Computed values

paracostibite CoSbS by an optimally tuned hybrid (PBE-based, with a spin-orbit correction) => calculated smallest vertical gap minus fundamental gap at the optimally tuned hybrid level 0.02 eV